With r2SCAN+rVV10, we obtain for FeRh<sub>3</sub>Al<sub>2</sub> (P4/mmm) a mean density of states in a window of roughly ±0.4 eV centred on E<sub>F</sub> of 0.399 states/eV per atom, a near-E<sub>F</sub> spin polarization of -46.52 % and a largest atomic spin magnetic moment of 3.441 μB.
With r2SCAN+SOC, we obtain for a Cd substitutional on Mg (Cd<sub>Mg</sub>) (14-fold site) in Mg<sub>3</sub>La<sub>4</sub>Ge (P4/mmm) (1-in-12 replacement) a mean density of states in a window of roughly ±0.4 eV centred on E<sub>F</sub> of 0.904 states/eV per atom.
Calculations on an As substitutional on Sb (As<sub>Sb</sub>) in Zr<sub>6</sub>IrSb<sub>2</sub> (P-62m) (8.33% As-doped) with HSE06 yield a mean density of states in a window of roughly ±0.4 eV centred on E<sub>F</sub> of 0.553 states/eV per atom.
Calculations on Ba substituting for Rb in Cs3RbCu2As2 (Pm) (1 in 4) with WC (remark: doubtful) yield a net spin magnetization integrated over the cell of 0.003 μB and a largest atomic spin magnetic moment of 0.001 μB.
Calculations on Y<sub>4</sub>Co<sub>2</sub>In<sub>3</sub>Ga (Cm) with PBEsol (remark: doubtful: the cell and its end members may not have kept one structure) yield a formation energy referenced to the C2/m phases of Y<sub>2</sub>CoGa<sub>2</sub> and Y<sub>2</sub>CoIn<sub>2</sub> of 11.92 meV/atom.
With HSE06, we obtain for the (11-20) surface of Nb4V2Mo3 (P-3m1) (9.0 Å film) a work function Φ of 4.6 eV.
With HSE06, we obtain for a neutral Ru-site vacancy (V<sub>Ru</sub>) in CaRuB (P4/nmm) (24-atom simulation cell, with respect to the elemental phases) (remark: doubtful: it includes the strain energy of another functional's geometry) an energy of formation of 3.4 eV.
Calculations on a neutral Mn-site vacancy (V<sub>Mn</sub>) in Mn<sub>2</sub>FeGa (Fm-3m) (32-atom simulation cell, with respect to the elemental phases) with PET-OMat-S (machine-learned potential) yield an energy of formation of 1.1 eV.
With rev-vdW-DF2, we obtain for a Hf substitutional on Sc (Hf<sub>Sc</sub>) (site 2 of 2) in Sc<sub>6</sub>GeSe<sub>2</sub>S<sub>3</sub> (C2/m) (1-in-18 replacement) (remark: doubtful: it includes the strain energy of another functional's geometry) an energy of substitution of 1.3 eV.
With HSE06, we obtain for Ni substituting for Au in La2Au (Pnma) (1 in 8) (remark: doubtful: it includes the strain energy of another functional's geometry) an energy of substitution of 1.2 eV.
Calculations on the (110) surface of TiMnRuAl (F-43m) (6.3 Å thick layer) with MS-B86bl (remark: doubtful: it includes the strain energy of another functional's geometry) yield a surface energy γ of 2.2 J m-2.
Calculations on Sb3AsN4O4 (P1) with PBEsol yield a volume per atom of 19 Å3/atom.
Calculations on the (100) surface of Ti<sub>2</sub>TaNbN<sub>4</sub> (I4/mmm) (6.5 Å thick layer) with r²SCAN yield a surface energy γ of 1.5 J m-2.
With PBEsol, we obtain for In<sub>2</sub>SnSiO<sub>6</sub> (P31m) an enthalpy of formation of -1.8 eV per atom.
Calculations on a Cd substitutional on Al (Cd<sub>Al</sub>) in TaCu<sub>2</sub>Al (P4mm) (1-in-8 replacement) with r²SCAN yield an energy of substitution of 1.5 eV.
With HSE06, we obtain for a thin film exposing the (100) face of Fe<sub>4</sub>Pt<sub>2</sub>Pd<sub>2</sub>Ni (≈11-Å-thick layer with the outermost Pd substituted by Ag, indices in the ordered crystal's lattice basis) a theoretical energy band gap of 0.0 eV.